Calculated properties

C3H7PO2 (P-1), at 4 gigapascals; HSE06+D3; m_e* 3.43 m_e
LaSSe2Yb (Cmc21), uniaxial strain ε = +0.75% along [010]; DFT-r2SCAN; m_e* 0.55 m_e
Cs3H3MoO3 (R3), uniaxial strain ε = +2% along [1-100]; DFT-HSE06 (remark: doubtful: the cell's symmetry or starting geometry may have kept it from a lower structure); m_e* 0.98 m_e
Pb3HgS4 (P-43m); DFT-HSE06; m_e* 0.26 m_e
GeO4Zr (Cm); PBEsol+U; m_e* 0.60 m_e
O6TeW (Cmmm), -0.8% equibiaxial strain in (100); DFT-PBEsol; m_e* 0.40 m_e
Mg2CdZn2Se5 (I-4m2), +2.4% uniaxial strain along [100]; DFT-r2SCAN; m_e* 0.16 m_e
C6H8O4 (P1); SCAN+rVV10 (remark: doubtful); m_e* 2.55 m_e
AuBiO2 (P63/mmc); DFT-r2SCAN; m_e* 0.45 m_e
MgHg2Zn3Te6 (P3m1), -3.6% biaxial strain in the (10-10) plane; DFT-r2SCAN; m_e* 0.08 m_e
KScTe2 (R-3m); DFT (LDA); m_e* 0.54 m_e
Mg3Sc2O6 (R3m); DFT-PBEsol; m_e* 0.79 m_e
Hf3N8Si3 (R3), +4.5% equibiaxial strain in (0001), other strain components zero; AM05; m_e* 2.15 m_e
AsBr2ClSr3 (P4/mmm); DFT-HSE06; m_e* 0.40 m_e
B2CaSe4 (Cccm); DFT-HSE06; m_e* 0.48 m_e
C3H6Cl6Si3 (P-1), at 1 GPa; rVV10 (remark: doubtful); m_e* 2.96 m_e